{"compound": "monoclinic Y-Co-Ga compound Y₂Co₂Ga", "space_group": "C2/c", "method": "MACE-MPA-0 (machine-learned potential)", "E_f [eV/atom]": -0.41}
{"compound": "Pt2PdGe4", "space_group": "R-3m", "system": "(11-20) surface, 4.0 Å film", "method": "HSE06 hybrid DFT", "average DOS within approximately ±0.2 eV of the Fermi level [states/eV per atom]": 0.493}
{"compound": "cubic Ru-Cu-Al compound RuCuAl₂ (1 1 0)", "space_group": "Fm3̄m", "system": "8.4 Å thin film", "method": "r2SCAN meta-GGA", "average DOS within approximately ±0.2 eV of the Fermi level [states/eV per atom]": 0.393}
{"compound": "monoclinic ordered GeS₀.₂₅Se₀.₇₅", "space_group": "P2₁/m", "method": "DFT-LDA", "remark": "doubtful", "CBM effective mass [m₀]": 0.27}